MgRuO4 (No. 13), (111) face by DFT (r2SCAN) => surface energy 0.86 J/m²
NiAs-type platinum monobismuthide (No. 194), (11-20) face by RPA, on RPBE's structures => H adsorption energy (RPA) -0.31 eV